DFT results

ωB97X-D3(BJ) predicts that the gas-phase protonolysis TS for WCl$_5$ + H$_2$O$_2$ → W(OOH)Cl$_4$ + HCl (S = 1/2 pathway) has a length of the forming H–Cl bond of 1.43 Å and a Mayer bond order of the forming H-Cl bond of 0.67.
ωB97X-D3(BJ) gives the reactant-side complex in the gas-phase protolytic ligand exchange ScCl$_3$ + CH$_3$C(O)OH → Sc(CH$_3$C(O)O)Cl$_2$ + HCl (singlet spin state) a H–Cl distance (bond formed in the reaction) of 2.07 Å and a H-Cl MBO (bond formed on reaction) of 0.17.
ωB97X-D3(BJ) gives the encounter complex in the gas-phase protolytic reaction of Nb(NH$_2$)$_3$Cl$_2$ with NH$_3$ yielding Nb(NH$_2$)$_4$Cl and HCl (singlet spin state) a H–Cl distance (bond formed in the reaction) of 2.64 Å and a H-Cl MBO (bond formed on reaction) of 0.00.
ωB97X-D3(BJ) gives the gas-phase protonolysis TS for Al(CH$_3$)$_2$Cl + HBr → Al(CH$_3$)$_2$Br + HCl (via the spin-singlet route) a length of the forming H–Cl bond of 1.61 Å and a Mayer bond order of the forming H-Cl bond of 0.39.